Calculated properties

a-In-Zn-O (cation ratio In:Zn = 5:1), In atom (neighbours O at 2.06, 2.06 and 2.17 Å; H at 1.85 and 1.94 Å; nearest metal In at 3.25 Å; 1.75 Å from the defect) at an O vacancy holding two H (charge 0; as two H on metals; the missing O was bonded to 3 In; nearest metals In at 1.8 Å, In at 2.3 Å, In at 2.4 Å, In at 3.1 Å and In at 3.3 Å) by LAK on r²SCAN geometries (remark: such values missed their lab check, which had only other elements; a learned potential made the glass) => ¹¹⁵In quadrupole coupling C_Q (eQV_zz/h) 179 MHz, quadrupolar asymmetry parameter η$_{Q}$ 0.60
a-In-Zn-O (cation ratio In:Zn = 1:3), O atom (neighbours Zn at 2.06 Å (which has 4 O), Zn at 2.08 Å (4 O), In at 2.13 Å (4 O), In at 2.17 Å (5 O); 2.64 Å from the defect) at an O vacancy holding one H (charge +1; as H on metal; the missing O was bonded to 1 In and 3 Zn; nearest metals Zn at 1.7 Å, Zn at 2.2 Å, In at 2.2 Å, Zn at 2.5 Å and Zn at 3.2 Å) by r²SCAN ΔSCF (remark: not checked against measurements; a learned potential made the glass; without the cell's charged background, about 0.2 eV higher per unit of positive charge) => O 1s core-level shift (CLS) from the mean O binding energy in the pristine film 0.52 eV